Simulation summary

Compound  Symmetry  Case  Functional  Remark  Result  measured
ScIn5S4  P2/m  -  r²SCAN+rVV10  -  heat of formation -0.85 eV atom⁻¹  -
Ta4SnAs5  C2/m  -  r²SCAN+rVV10  -  atomic volume 18.7 Å3/atom  -
Zn₂Sc₂S₅  I4/mmm, no. 139  -  r²SCAN+rVV10  -  crystal density 3.72 g/cm^3; E_hull (compound itself excluded from the hull) 245 meV/atom; cohesive energy per atom 4.44 eV atom⁻¹  -
Cu₂ScGaS₄  I4̄, no. 82  -  HSE06 hybrid DFT  -  calculated lowest direct bandgap 2.77 eV  -
ZnSnSb2  P3m1  -  r²SCAN+rVV10  -  net magnetization 0.00 μB per atom  -
CuSO4·5H2O  P-1  -  r²SCAN+rVV10  the magnetic order is undecided  net magnetization 0.05 μB per atom  -
Sr₂CuTaO₆  Fm3̄m, no. 225  -  HSE06 hybrid DFT  -  calculated lowest direct bandgap 2.54 eV  -
Zr₂SnSe₅  Cm, no. 8  -  r²SCAN+rVV10  -  shear modulus 18 GPa; E 44 GPa  -
BePtSe₃  C2/m, no. 12  -  r²SCAN+rVV10  -  calculated band gap E_g 0.88 eV  -
FeGeF7  P21/c  -  r²SCAN+U+rVV10  -  heat of formation -2.58 eV atom⁻¹  -
Ti₂RuSi  P31m, no. 157  without spin polarization  r2SCAN meta-GGA  -  atomic volume 14.8 Å3/atom  -
Ho3Co11B4  P6/mmm  -  r2SCAN meta-GGA  4f moments left out; the magnetic order is undecided  net magnetization 0.60 μB per atom  Ho3Co11B4 (phase not stated): saturation moment per atom = 0.7656 μB (4.2 K, at 8 T)